Computed values

TiNiCu4Al2 [Pmmm] by DFT-r2SCAN -> cell length a 3.456 Å, unit-cell parameter b 5.330 Å, unit-cell parameter c 5.512 Å, ρ_calc 6.783 g/cm³, average nearest-neighbor distance 2.566 Å, distance from copper to the closest atom in its first coordination shell 2.551 Å
Mn2Co2Al7 [C2/m], -1% biaxial strain in the (001) plane by DFT-r2SCAN -> cell length a 6.158 Å, unit-cell parameter b 7.632 Å, unit-cell parameter c 6.459 Å, ρ_calc 4.693 g/cm³, average nearest-neighbor distance 2.425 Å, distance from aluminum to the closest atom in its first coordination shell 2.383 Å
orthorhombic CO2 [Cmce, no. 64] by r2SCAN+rVV10 (remark: doubtful) -> cell length a 5.285 Å, unit-cell parameter b 4.757 Å, unit-cell parameter c 6.432 Å
monoclinic Sc6BC [P2/m, no. 10], +0.8% biaxial strain parallel to (001) by DFT-r2SCAN -> cell length a 6.122 Å, unit-cell parameter b 3.279 Å, unit-cell parameter c 8.447 Å, ρ_calc 2.904 g/cm³, average nearest-neighbor distance 2.546 Å, distance from boron to the closest atom in its first coordination shell 2.404 Å
monoclinic NiAl2 [C2/m, no. 12], +1.5% biaxial strain parallel to (100) by DFT-r2SCAN -> cell length a 13.26 Å, unit-cell parameter b 2.821 Å, unit-cell parameter c 4.527 Å, ρ_calc 4.606 g/cm³, average nearest-neighbor distance 2.471 Å, distance from nickel to the closest atom in its first coordination shell 2.439 Å
monoclinic La2YIn3S6 [C2/m, no. 12], +0.75% biaxial strain parallel to (010) by DFT-HSE06 -> cell length a 7.259 Å, unit-cell parameter b 12.41 Å, unit-cell parameter c 7.894 Å, ρ_calc 4.433 g/cm³, average nearest-neighbor distance 2.898 Å, distance from sulfur to the closest atom in its first coordination shell 2.757 Å
tetragonal Mo2Ni [I4/mcm, no. 140] by DFT-r2SCAN -> cell length a 5.922 Å, unit-cell parameter c 4.782 Å, ρ_calc 9.927 g/cm³, average nearest-neighbor distance 2.483 Å, distance from molybdenum to the closest atom in its first coordination shell 2.529 Å, first-shell Mo bond distance (max.) 2.549 Å
orthorhombic YZn4In [Cmmm, no. 65] by DFT-r2SCAN -> cell length a 5.236 Å, unit-cell parameter b 9.863 Å, unit-cell parameter c 4.232 Å, ρ_calc 7.070 g/cm³, average nearest-neighbor distance 2.676 Å
rhombohedral ordered Mg0.25Hg0.75S [R3m, no. 160], +0.8% biaxial strain parallel to (0001) by DFT-HSE06 -> cell length a 4.186 Å, unit-cell parameter c 40.22 Å, ρ_calc 6.157 g/cm³, average nearest-neighbor distance 2.530 Å, distance from magnesium to the closest atom in its first coordination shell 2.453 Å, first-shell Mg bond distance (max.) 2.505 Å
Ni4AgPdSn8 [C2/m] by DFT-r2SCAN -> cell length a 17.98 Å, unit-cell parameter b 4.183 Å, unit-cell parameter c 7.296 Å, ρ_calc 8.542 g/cm³, average nearest-neighbor distance 2.615 Å, lattice parameter β (conventional cell) 97.59 °
tetragonal Ti2MoAl [P4/mmm, no. 123] by DFT-r2SCAN -> cell length a 3.250 Å, unit-cell parameter c 6.085 Å, ρ_calc 5.649 g/cm³, average nearest-neighbor distance 2.732 Å
trigonal SrSbAsO6 [P312, no. 149] by DFT-r2SCAN -> cell length a 5.091 Å, unit-cell parameter c 5.426 Å, ρ_calc 5.184 g/cm³, average nearest-neighbor distance 1.942 Å, distance from antimony to the closest atom in its first coordination shell 1.988 Å, first-shell Sb bond distance (max.) 1.988 Å
rhombohedral BaTl2Se2O8 [R-3m, no. 166] by DFT-HSE06 -> cell length a 5.929 Å, unit-cell parameter c 22.81 Å, ρ_calc 5.969 g/cm³, average nearest-neighbor distance 1.903 Å, distance from oxygen to the closest atom in its first coordination shell 1.639 Å, first-shell O bond distance (max.) 1.642 Å
monoclinic CoPtNi2Si4 [Pm, no. 6], uniaxial strain ∥ [100]: +1% by DFT-r2SCAN -> cell length a 5.260 Å, unit-cell parameter b 3.337 Å, unit-cell parameter c 5.758 Å, ρ_calc 7.949 g/cm³, average nearest-neighbor distance 2.292 Å, distance from cobalt to the closest atom in its first coordination shell 2.295 Å
orthorhombic ordered In0.25Al0.75P0.75Sb0.25 [Pmm2, no. 25] by DFT-r2SCAN -> cell length a 4.064 Å, unit-cell parameter b 4.065 Å, unit-cell parameter c 11.52 Å, ρ_calc 3.583 g/cm³, average nearest-neighbor distance 2.448 Å, distance from aluminum to the closest atom in its first coordination shell 2.398 Å
triclinic Bi5Sb3O14 [P-1, no. 2] by DFT-PBEsol -> cell length a 6.655 Å, unit-cell parameter b 7.058 Å, unit-cell parameter c 7.646 Å, ρ_calc 8.151 g/cm³, average nearest-neighbor distance 2.067 Å